Calculated properties

orthorhombic Al<sub>3</sub>Cu<sub>6</sub>MoTa<sub>2</sub> [Cmmm]; r2SCAN meta-GGA; mean separation ⟨d⟩ between molybdenum and its 12 closest neighbors 2.748 Å